First-principles data

At the LDA level, orthorhombic Ni3Cu3Sb2 (space group Fmmm, #69) (remark: doubtful: it includes the strain energy of another functional's geometry) shows a ΔE_mix vs. Pm-3m Ni3Sb and Pm-3m Cu3Sb of 15.88 meV per atom.